{"compound": "TaV3CrRh", "space_group": "Pm", "method": "PET-OMat-S (machine-learned potential)", "energy of mixing from V4CrRh and Ta4CrRh in the Cmmm structure [meV/atom]": 26.43}